Ge2N2O (Cmc21) / hybrid DFT (HSE06) / computed band gap: 4.44 eV
SrBaH3Br (C2/m) / GW (G0W0@r²SCAN) / computed band gap: 3.96 eV
Li3PSe4 (Pmn21) / HSEsol / computed band gap: 2.82 eV
InPS3Se (P1), +1.5% uniaxial strain along [001] / DFT (PBEsol) / computed band gap: 1.93 eV
Sr3Ba3O2Se4 (C2) / HSE12 / computed band gap: 2.97 eV
ScGaN2 (Cmmm) / GW (G0W0@HSE06) / computed band gap: 2.28 eV
ZrSe2I2 (C2/m), +2% biaxial strain in the (001) plane / rVV10 / computed band gap: 0.99 eV
HgSb2Se2Cl2 (C2/m), +2.4% biaxial strain in the (001) plane, other dimensions held / evGW@r²SCAN / computed band gap: 1.91 eV